Computed values

| Compound | System | Method | Length of the new Al-Si bond in the product [Å] |
|---|---|---|---|
| (2×1) dimer reconstruction of silicon (100) bearing one chemisorbed hydrogen atom on each dimer atom | reaction Si-H* + Al2Me6 → Si-Al2Me5* + CH4 (ligand exchange on a hydrogen-ended surface), in-plane supercell area of 1.18 nm² | r2SCAN+rVV10 | 2.45 |